Formula  System  Method  Remark  Result
the aqueous cleavage of the Ge-O bond of Ge(OH)2F-OGe(OH)3 (a cluster model of GeO2) by HF2⁻  3 further explicit waters, etchant at 1 mol/L, associative path  ωB97M-V/SMD//B3LYP-D4  this method missed its lab check  ΔG(separated reactants → reactant complex) at 25 °C 9.4 kJ mol⁻¹; relative Gibbs energy of TS1 (Ge-F bond forming and H transfer, 25 °C, separated reactants taken as zero) 11.0 kJ mol⁻¹; free energy of intermediate 1 (adduct) at 25 °C with respect to the separated reactants -26.9 kJ mol⁻¹; free energy of the second transition state (Ge–F bond formation and hydrogen transfer) with respect to the isolated reactants at 25 °C 6.1 kJ mol⁻¹; G(INT2, adduct) − G(separated reactants) at 25 °C -13.0 kJ mol⁻¹; G_rel of the 3rd intermediate (adduct, T = 25 °C, zero at isolated reactants) -15.9 kJ mol⁻¹
hydrolysis of the Si–C bond of Si(OSiH3)2(OH)-CH3 (a low-k organosilicate cluster model) in aqueous solution  3 additional explicit water molecules, pure water, associative mechanism  LC-ωPBE-D3(BJ)/SMD//B3LYP-D4  this method missed its lab check  ΔG(separated reactants → reactant complex) at 25 °C 16.2 kJ mol⁻¹; G_rel of the 1st TS (Si–O formation with 2-fold H transfer, 25 °C, separated reactants as reference) 110.1 kJ mol⁻¹; ΔG of the adduct intermediate with respect to the separate reactants at 25 °C 110.7 kJ mol⁻¹; Gibbs free energy change ΔG on going from the separated reactants to the second TS (Si–C scission and hydrogen transfer) at 25 °C 205.6 kJ mol⁻¹; G_rel of the product complex (25 °C, reference: infinitely separated reactants) -64.9 kJ mol⁻¹
aqueous GaCl2(H2O)-SbH2 + OH⁻ reaction (Ga–Sb cleavage, GaSb cluster model)  3 extra explicit H2O, [etchant] = 1 M, hydrolysis pathway  ωB97M-V/SMD//B3LYP-D4  this method missed its lab check; includes the metal's uptake of water; the metal may hold too few waters  ΔG(separated reactants → reactant complex) at 25 °C -61.5 kJ mol⁻¹; ΔG(TS) vs. isolated reactants at 25 °C (Ga–O formation, Ga–Sb scission, 2 H transfers) 109.4 kJ mol⁻¹; G_rel of the product complex (25 °C, reference: infinitely separated reactants) -50.7 kJ mol⁻¹
reaction in which H3PO4 cleaves the Ge–N bond of Ge(OH)3-NHGe(OH)3, a model fragment of an oxidised germanium nitride surface, in an aqueous medium  plus 3 explicit H2O, etchant conc. 1 M, proceeding associatively  LC-ωPBE-D3(BJ)/SMD//B3LYP-D4  this method missed its lab check  ΔG(separated reactants → reactant complex) at 25 °C 11.6 kJ mol⁻¹; Gibbs free energy of the first transition state (Ge-O bond formation) relative to the separated reactants at 25 °C 16.6 kJ mol⁻¹; ΔG of the adduct intermediate with respect to the separate reactants at 25 °C -8.7 kJ mol⁻¹; free energy of the second transition state (Ge–N bond breaking) relative to the isolated reactants at 25 °C 8.4 kJ mol⁻¹; G_rel of the product complex (25 °C, reference: infinitely separated reactants) -28.8 kJ mol⁻¹
aqueous-phase Ga–N bond scission in the GaN cluster model Ga(OH)2(H2O)-NHGa(OH)2(H2O) by HO2⁻ without O–O cleavage in the anion  3 additional explicit H₂O, etchant at 1 mol L⁻¹, path starting with binding of the new group at the metal center  r2SCAN-D4/SMD//B3LYP-D4  this method missed its lab check; includes the metal's uptake of water; the metal may hold too few waters; forms with a further bridge, which can be much lower, were left out  ΔG(separated reactants → reactant complex) at 25 °C -56.1 kJ mol⁻¹; relative Gibbs energy of TS1 (Ga-O bond forming and H transfer, 25 °C, separated reactants taken as zero) -27.3 kJ mol⁻¹; relative Gibbs energy ΔG of the intermediate (bond uncleaved, incoming non-water group bound to the metal, 25 °C, separated reactants as zero) -51.6 kJ mol⁻¹; free energy of the second transition state (Ga–N bond breaking) relative to the isolated reactants at 25 °C 9.8 kJ mol⁻¹; G_rel of the product complex (25 °C, reference: infinitely separated reactants) -61.8 kJ mol⁻¹
breaking of the Si-N bond in a cluster model of SiCN, Si(OH)3-NHSi(CH3)3, on reaction with H3PO4 in the aqueous phase  plus 3 explicit H2O, etchant conc. 1 M, proceeding associatively  ωB97M-V/C-PCM//B3LYP-D4  this method missed its lab check  ΔG(separated reactants → reactant complex) at 25 °C 5.6 kJ mol⁻¹; Gibbs free energy of the first transition state (Si-O bond formation) relative to the separated reactants at 25 °C 12.2 kJ mol⁻¹; ΔG of the adduct intermediate with respect to the separate reactants at 25 °C -1.1 kJ mol⁻¹; ΔG(separated reactants → TS2) for Si–N bond cleavage with transfer of hydrogen at 25 °C 18.0 kJ mol⁻¹; G_rel of the product complex (25 °C, reference: infinitely separated reactants) -61.3 kJ mol⁻¹
SiH3-F + H3O⁺(aq) (acid hydrolysis, Si–F cleavage)  plus 3 explicit H2O, etchant conc. 1 M, proceeding associatively  ωB97M-V/SMD//B3LYP-D4  this method missed its lab check; probably too high, as the hydronium must stay beside the bond  ΔG(separated reactants → reactant complex) at 25 °C 30.4 kJ mol⁻¹; ΔG of the adduct intermediate with respect to the separate reactants at 25 °C 45.4 kJ mol⁻¹; ΔG(separated reactants → TS2) for Si–F bond cleavage with transfer of hydrogen at 25 °C 72.1 kJ mol⁻¹; G_rel of the product complex (25 °C, reference: infinitely separated reactants) 62.5 kJ mol⁻¹
the aqueous cleavage of the Si-N bond of Si(OSiH3)2(NH2)-NHSiH3 (a cluster model of silicon oxynitride) by water (helped by H3PO4)  3 further explicit waters, etchant at 1 mol/L, associative path  LC-ωPBE-D3(BJ)/SMD//B3LYP-D4  this method missed its lab check  ΔG(separated reactants → reactant complex) at 25 °C 1.0 kJ mol⁻¹; Gibbs free energy of the first transition state (Si-O bond formation) relative to the separated reactants at 25 °C 13.9 kJ mol⁻¹; free energy of intermediate 1 (adduct) at 25 °C with respect to the separated reactants -30.0 kJ mol⁻¹; Gibbs free energy of the second transition state (H transfer) relative to the separated reactants at 25 °C 8.5 kJ mol⁻¹; G(INT2, adduct) − G(separated reactants) at 25 °C -25.8 kJ mol⁻¹; TS3 free energy referenced to the free reactants (Si-O bond making, 25 °C) 2.1 kJ mol⁻¹
aqueous H2O2 oxidation of the Si-Ge bond in a Si(OSiH3)2(GeH3)-GeH3 cluster representing SiGe with a native oxide layer  stepwise oxidative pathway, 1 M etchant, 3 added explicit waters  PBE0-D3(BJ)/SMD//B3LYP-D4  this method missed its lab check  ΔG(separated reactants → reactant complex) at 25 °C 30.9 kJ mol⁻¹; ΔG of the adduct intermediate with respect to the separate reactants at 25 °C 71.0 kJ mol⁻¹; Gibbs energy of the second transition state relative to the separated reactants (Ge-O forms, Si-Ge breaks, O-O breaks and 2 H transfers, 25 °C) 88.3 kJ/mol; G_rel of the product complex (25 °C, reference: infinitely separated reactants) -428.6 kJ mol⁻¹
Si(CH3)2(OH)–OSiH3 + H3O⁺(aq) (Si–O acid hydrolysis, low-k OSG cluster model)  plus 3 explicit H2O, etchant conc. 1 M, proceeding associatively  r2SCAN-D4/SMD//B3LYP-D4  this method missed its lab check; probably too high, as the hydronium must stay beside the bond  ΔG(separated reactants → reactant complex) at 25 °C 25.8 kJ mol⁻¹; relative Gibbs energy of TS1 (Si-O bond forming and H transfer, 25 °C, separated reactants taken as zero) 100.5 kJ mol⁻¹; ΔG of the adduct intermediate with respect to the separate reactants at 25 °C 95.1 kJ mol⁻¹; ΔG(separated reactants → TS2) for Si–O bond cleavage with transfer of hydrogen at 25 °C 100.5 kJ mol⁻¹; G_rel of the product complex (25 °C, reference: infinitely separated reactants) 42.4 kJ mol⁻¹
hydrolysis of the Si–O bond of Si(CH3)3-OSi(CH3)3 in aqueous solution  extra explicit H2O: 3, medium: pure water, mechanism: direct with no adduct  ωB97M-V/C-PCM//B3LYP-D4  this method missed its lab check  ΔG(separated reactants → reactant complex) at 25 °C 28.4 kJ mol⁻¹; Gibbs energy of activation Δ‡G at 25 °C referenced to the separated reactants (Si–O bond making and breaking, 4 hydrogen transfers) 175.7 kJ mol⁻¹; G_rel of the product complex (25 °C, reference: infinitely separated reactants) 31.6 kJ mol⁻¹
aqueous oxidation of the Si-Si bond of Si(SiH3)(OH)2-SiH3 (a cluster model of silicon) by peracetic acid with HF  3 extra explicit H2O, preassociated etchant at 1 mol/L, multistep oxidation  r2SCAN-D4/SMD//B3LYP-D4  this method missed its lab check  ΔG(separated reactants → reactant complex) at 25 °C 7.0 kJ mol⁻¹; relative Gibbs energy of TS1 (Si-O bond forming and H transfer, 25 °C, separated reactants taken as zero) 56.8 kJ mol⁻¹; ΔG of the adduct intermediate with respect to the separate reactants at 25 °C 49.3 kJ mol⁻¹; ΔG(isolated reactants → TS2) at 25 °C (Si-O formation, Si-Si and O-O cleavage and 3 H transfers in TS2) 42.5 kJ mol⁻¹; G_rel of the product complex (25 °C, reference: infinitely separated reactants) -525.6 kJ mol⁻¹